Calculated properties

Calculations on the (010) surface of YAu4Si2 (Cmmm) with RPBE yield an adsorption energy of atomic nitrogen at the GGA-RPBE level of 1.55 eV.
With HSE06+D3, we obtain for orthorhombic As1 F3 O4 Se1 (P2$_1$2$_1$2$_1$) a theoretical smallest direct band-gap energy E$_g$,dir of 4.86 eV, a crystal density of 3.71 g/cc and a decomposition energy (negative if stable) of 62 meV per atom.
Calculations on rhombohedral Mg1 Mn3 Ni1 O8 (R$\bar{3}$m) (ion: O, by: vacancy, directions: 1) with a search for hops corrected in HSE06 (with a learned potential, which alone relaxed some or all structures) yield an O vacancy migration barrier along the lowest-energy path (HSE06) of 2.78 eV.
With r²SCAN+rVV10, we obtain for orthorhombic Ag1 Ga1 Mg1 Te3 (C222$_1$) a net spin moment of 0.00 μB/atom.